First-principles data

With r2SCAN with HSE06 band edges, we obtain for neodymium incorporated on the tin sublattice in spinel tin(IV) nitride in Fd-3m (site 8a at 0.12 0.12 0.12, in equilibrium with the phases into which the crystal would decompose) a defect formation energy at the valence band maximum (q = +1) of 2.58 eV, a defect formation energy at the valence band maximum (q = 0) of 2.49 eV and a defect formation energy at the valence band maximum (q = -1) of 2.56 eV.
With r2SCAN with HSE06 band edges, we obtain for a native bromine interstitial in orthorhombic Li<sub>6</sub>NBr<sub>3</sub> in Ibca (in the growth that favours it most) a defect formation energy at the valence band maximum (q = +1) of 2.15 eV, a defect formation energy at the valence band maximum (q = 0) of 3.22 eV and a defect formation energy at the valence band maximum (q = -1) of 4.44 eV.